Simulation summary

We ran DFT-r2SCAN on Au3Mg (I4/mmm) (+1% uniaxial strain along [001]) and found that its density of states within about 0.2 eV of the Fermi level is 0.282 states/eV per atom, its mean Fermi velocity is 12.17 10⁵ m/s, its energy relative to the unstrained cell is 0.247 meV/atom and its uniaxial stress, positive in tension is 0.531 GPa. When ZnAl$_4$As$_4$Se (R3m) is calculated with MS2 (remark: doubtful: it includes the strain energy of another functional's geometry), the formation energy is -0.61 eV per atom. We ran DFT-HSE06 on V$_4$Pt (Fmmm) (under 12 GPa pressure) and found that its elastic Debye temperature is 340.0 K. We ran mBEEF on ScPt$_2$Sn (Cmcm) (constrained to the ScPt$_2$Ge lattice) and found that its density of states within about 0.2 eV of the Fermi level is 0.240 states/eV per atom. We ran r2SCAN+D3(BJ) on W$_3$Se$_3$S$_2$Te (Cm) (sheared by +4.5% between the [100] and [010] axes) and found that its hole mass (harmonic mean over directions) is 0.799 m_e, its median energy of the optical transitions is 4.202 eV, its energy relative to the unstrained cell is 10.46 meV/atom and its shear stress is 3.624 GPa. When CoPt$_5$ (C2/m) is calculated with PET-OMat-S (machine-learned potential) (remark: without LO-TO splitting), the highest zone-center phonon is 193 cm⁻¹. When Sr2Ti2Sb2OF2 (I4/mmm) (+2% biaxial strain in the (001) plane) is calculated with BLYP, the density of states within about 0.2 eV of the Fermi level is 0.453 states/eV per atom. When Cd4Se2STe (P1) (P1 order with 80% unlike pairs) is calculated with Stillinger-Weber (force field), the volume is 28.4 Å³ per atom. When Mg2HfBiO6 (R3) (-1.2% biaxial strain in the (0001) plane) is calculated with TASK, the density of states within about 0.2 eV of the Fermi level is 0.482 states/eV per atom. When Ti$_2$TaCu$_6$ (P6/mmm) is calculated with DFT-r2SCAN, the lattice constant a is 7.323 Å, the lattice constant c is 2.561 Å, the density is 9.186 g/cm³, the mean distance to the nearest neighbour is 2.467 Å, the shortest distance from Cu to its first shell of neighbours is 2.420 Å and the longest distance from Cu to its first shell of neighbours is 2.766 Å. We ran SCAN+rVV10 on RhAg$_3$Cu$_4$ (P2/m) ((001) plane strained biaxially by +2.4%) and found that its density of states within about 0.2 eV of the Fermi level is 0.489 states/eV per atom. When Ti$_3$AuIn$_2$ (P4/mmm) is calculated with DFT-r2SCAN, the density of states within about 0.2 eV of the Fermi level is 0.857 states/eV per atom. When HfNi$_4$Au (F$\bar{4}$3m) is calculated with DFT-HSE06, the volume is 12.8 Å³ per atom. We ran DFT-r2SCAN on Hf$_3$NbCN$_2$ (Imm2) (+1% [001] uniaxial strain) and found that its longest distance from C to its first shell of neighbours is 2.310 Å and its mean transverse strain is -0.221 %. We ran PET-OMAD-S (machine-learned potential) on Cu3AsS4 (I-42m) (-1.2% biaxial strain in the (100) plane) and found that its energy relative to the unstrained cell is 1.311 meV/atom and its mean in-plane stress, positive in tension is -0.989 GPa. We ran SevenNet-0 (machine-learned potential) on Sc$_4$Bi$_3$Se (Cmmm) (ordered Cmmm structure) and found that its volume is 25.6 Å³ per atom. We ran DFT-r2SCAN on Ti$_2$Ni$_6$B (Fm$\bar{3}$m) and found that its density is 7.604 g/cm³, its mean distance to the nearest neighbour is 2.089 Å, its lattice constant a is 7.372 Å and its mean distance from the Ni site to its first shell of neighbours is 1.941 Å. When Ca$_5$B$_3$O$_9$F (Cm) (sheared by +4.5% between the [100] and [010] axes) is calculated with DFT-r2SCAN, the electron effective mass is 0.58 electron masses. When Ti$_2$Co$_3$Ni$_2$Al$_3$ (P4mm) is calculated with PET-OMat-S (machine-learned potential), the elastic constant C44 is 84.57 GPa, the Poisson's ratio (Hill average) is 0.340, the longitudinal speed of sound in a polycrystal is 6.110 km/s, the transverse speed of sound in a polycrystal is 3.005 km/s and the elastic Debye temperature is 433.8 K. When Rb$_2$CsNbO$_4$ (I$\bar{4}$2m) (sheared by +4.5% between the [001] and [100] axes) is calculated with M06-SX, the calculated smallest direct gap is 5.032 eV. We ran LAK on silicon diselenide (SiSe$_2$) (Ibam) (under 6 GPa pressure) and found that its calculated smallest direct gap is 2.252 eV. We ran PBEsol+D3(BJ) on GeClF3 (Cmc21) (at 3 GPa) (remark: doubtful) and found that its hole mass (harmonic mean over directions) is 2.763 m_e. When NiGa2S4 (C2/m) (-4.5% biaxial strain in the (001) plane) is calculated with LDA (VWN), the density of states within about 0.4 eV of the Fermi level is 0.395 states/eV per atom and the largest spin moment on one atom is 0.458 μB. We ran DFT-r2SCAN on Ba$_2$PbO$_2$S$_2$ (P2$_1$/m) and found that its hole mass (harmonic mean over directions) is 1.092 m_e. When Hg$_2$MgSeTe$_2$ (P3m1) is calculated with PET-MAD-S 1.6 (machine-learned potential), the volume is 32.5 Å³ per atom. When Sr2BiI (Imma) is calculated with DFT-PBEsol, the transverse speed of sound in a polycrystal is 1.662 km/s and the elastic Debye temperature is 162.5 K. We ran PET-OMAD-S+D3(BJ) (machine-learned potential) on C$_{16}$H$_6$N$_4$O$_4$ (P2$_1$) (under 6 GPa pressure) (remark: without LO-TO splitting) and found that its highest zone-center phonon is 3253 cm⁻¹. We ran DFT-r2SCAN on MgHg$_2$ZnTe$_4$ (Pmm2) (-3% [001] uniaxial strain) and found that its hole mass (harmonic mean over directions) is 0.166 m_e, its energy relative to the unstrained cell is 2.354 meV/atom and its uniaxial stress, positive in tension is -0.727 GPa. We ran DFT (LDA) on SrCoCuZn (R3m) and found that its magnetic moment is 0.10 μB per atom. When magnesium phosphide (Mg$_3$P$_2$) (C2/m) ((001) in-plane biaxial strain of -2.4%, no out-of-plane cell relaxation) is calculated with DFT-HSE06, the mean distance to the nearest neighbour is 2.494 Å, the shortest distance from Mg to its first shell of neighbours is 2.415 Å and the longest distance from Mg to its first shell of neighbours is 2.995 Å. When Sr$_3$Sb$_2$O$_8$ (R$\bar{3}$m) ((0001) plane strained biaxially by -1%) is calculated with GW (G0W0 from r2SCAN), the calculated smallest direct gap is 5.108 eV. We ran DFT-r2SCAN on Sc$_3$HfN$_4$ (Cmmm) (-2% [001] uniaxial strain) and found that its lattice constant a is 6.402 Å, its lattice constant b is 9.044 Å, its lattice constant c is 3.121 Å, its density is 6.788 g/cm³, its mean distance to the nearest neighbour is 2.228 Å and its shortest distance from N to its first shell of neighbours is 2.213 Å.